Q: What does r²SCAN give for the (101) surface of Ti4GeSi (P4/mcc) (5.8 Å film)?
A: The surface energy σ is 2.10 J/m^2.